crystal & symmetry & theory & remark & energy relative to the composition-weighted average of ZrTi$_3$O$_8$ and ZrHf$_3$O$_8$ in their Pm forms [meV atom⁻¹] \\
\hline
ordered Zr$_{0.25}$Hf$_{0.25}$Ti$_{0.5}$O$_2$ & Pm & PW91 & doubtful: it includes the strain energy of another functional's geometry & 4.923 \\
ordered Zr$_{0.25}$Hf$_{0.5}$Ti$_{0.25}$O$_2$ & Pm & DFT (LDA) & - & 6.495 \\